At the r2SCAN meta-GGA level, LiSbTeO6 in R3 shows an elastic shear modulus of 109 GPa and a tensile modulus of 256 GPa. At the r2SCAN meta-GGA level, Sc2InAl in P4/mmm shows an elastic shear modulus of 43 GPa and a tensile modulus of 109 GPa. According to r2SCAN meta-GGA, CrB-type RuTh has an elastic shear modulus of 32 GPa and a tensile modulus of 89 GPa. According to r2SCAN meta-GGA, AlWB MAB phase has an elastic shear modulus of 160 GPa and a tensile modulus of 395 GPa. According to r2SCAN meta-GGA, ScLi₄F₇ in F4̄3m has an elastic shear modulus of 17 GPa and a tensile modulus of 47 GPa. At the r2SCAN meta-GGA level, Co₂GeP in Pmn2₁ shows an elastic shear modulus of 118 GPa and a tensile modulus of 295 GPa. According to r2SCAN meta-GGA, CuMnTi₂ in Fm3̄m has an elastic shear modulus of 56 GPa and a tensile modulus of 151 GPa. At the r2SCAN+rVV10 level, Sb2AsSe2 in C2/m shows an elastic shear modulus of 19 GPa and a tensile modulus of 49 GPa. At the r2SCAN meta-GGA level, Zn₄NiZr in Pmma shows an elastic shear modulus of 49 GPa and a tensile modulus of 130 GPa. At the r2SCAN meta-GGA level, HfRb₂F₆ in P3̄m1 shows an elastic shear modulus of 15 GPa and a tensile modulus of 38 GPa. According to r2SCAN+U, NiMnF6 in R-3 has an elastic shear modulus of 40 GPa and a tensile modulus of 89 GPa. According to r2SCAN+U+rVV10, Ga2VO4 in P4122 has an elastic shear modulus of 83 GPa and a tensile modulus of 219 GPa.